Calculations on a HF adsorbate on Al-terminated Al3Ta(110) bearing 17.2 F atoms nm⁻² (in-plane cell area 1.4 nm²) with rev-vdW-DF2 (remark: the surface itself rearranges; the layer rearranges into a lower form than its reference; the layer has a lower arrangement that the search missed; may include a further rebuilding of the surface; the layer is metastable) yield a nearest-neighbour F_ads–Al_surf distance of 1.98 Å and a r(F–H) within the adsorbate of 1.02 Å.

With r2SCAN+rVV10, we obtain for octafluorocyclobutane adsorbed on amorphous Al2O3 with 7.2 F per nm² (associative (non-dissociative) adsorption at 0.90 nm⁻²) (remark: one small patch, and a learned potential made the glass; the surface is metastable, as it has a lower form) a shortest interfacial F-Al bond, adsorbate F to substrate Al of 2.21 Å and a largest-magnitude change in C-F bond length on adsorption (signed) of 0.043 Å.